With r²SCAN, we obtain for Ta2CAs (space group R3m) an electronic density of states N(E$_{F}$) with SO coupling of 0.40 per eV per atom.
Calculations on C$_{12}$H$_{12}$Br$_{2}$MnN$_{4}$O$_{2}$ (space group C2/c, no. 15) with r²SCAN+rVV10 yield a magnetic moment per atom of 0.00 μB/atom.
Calculations on Sr5Mg2Zn (space group Pbam) with r²SCAN yield an enthalpy of formation of -0.04 eV per atom.
With r²SCAN, we obtain for the holmium nickel phosphide HoNiP (space group P6$_{3}$/mmc, no. 194) a principal EFG component V$_{zz}$ at the Ni site of 5.31 ×10²¹ V/m², an EFG asymmetry parameter η at the Ni site of 0.00, an abs(C$_{Q}$) for Ni of 20.8 MHz, a highest nuclear quadrupole resonance frequency of nickel of 10.4 MHz, a principal EFG component V$_{zz}$ at the P site of -0.34 ×10²¹ V/m² and an EFG asymmetry parameter η at the P site of 0.00.
With r²SCAN, we obtain for ZrPd8Al2 (space group Immm) a Zr 4d projected DOS at the Fermi level (states/eV per Zr atom) of 0.59, a Pd 4d projected DOS at the Fermi level (states/eV per Pd atom) of 0.18 and an Al 3p projected DOS at the Fermi level (states/eV per Al atom) of 0.36.
With r²SCAN, we obtain for BaLaZnRuO$_{6}$ (space group I$\bar{4}$, no. 82) a magnetic moment per atom of 0.00 μB/atom.
Calculations on the Ta-W compound Ta$_{2}$W (space group Cmcm, no. 63) with r²SCAN yield a minimum Ta–W interatomic distance of 2.74 angstrom.
With r²SCAN, we obtain for Pd14CuAs (space group Amm2) an abs(C$_{Q}$) for As of 36.3 MHz and a highest nuclear quadrupole resonance frequency of arsenic of 18.4 MHz.
With r²SCAN, we obtain for MgAg5Ga2 (space group I4/mmm) an ε″ (interband, 3 eV) of 8.5 and an ε″ (interband, 5 eV) of 3.5.
Calculations on KMnClF2 (space group P4/mmm) with r²SCAN+U yield an energy above the convex hull of 65 meV atom⁻¹ and a D$_{calc}$ of 3.04 g/cm³.
Calculations on the Ca-U-Pd compound CaUPd$_{6}$ (space group P4/mmm, no. 123) with r²SCAN yield a magnitude of the spin contribution to the uranium magnetic moment in the presence of SOC of 1.54 Bohr magnetons.
With r²SCAN+rVV10, we obtain for the rubidium plutonium iodide Rb$_{2}$PuI$_{6}$ (space group P$\bar{1}$, no. 2) a spacing between the uppermost valence band and the next one of like spin of 0.08 eV.